DFT results

With PET-MAD-S 1.6 (machine-learned potential), we obtain for monoclinic SrGe2IBr5 (space group Cm, monoclinic) (remark: doubtful: it includes the strain energy of another functional's geometry) a mixing enthalpy with respect to C2/m SrGe2Br6 and C2/m SrGe2I6 of 0.419 meV/atom.